DFT results

| Formula | Space group | Method | Remark | Result |
|---|---|---|---|---|
| Fe2AlGe | I4/mmm | vdW-DF2 | - | computed energy gap 0.0 eV |
| KGaPbS$_4$ | I$\bar{4}$ | DFT-HSE06 | - | cell volume per atom 30 A^3/atom |
| Ti$_2$Ta$_2$Nb$_2$C$_3$ | C2/m | rev-vdW-DF2 | - | cell volume per atom 14 A^3/atom |
| SrAu3Al2 | P6/mmm | DFT-HSE06 | doubtful | density of electronic states g(E) within roughly 0.2 eV on either side of the Fermi level 0.398 states/eV per atom |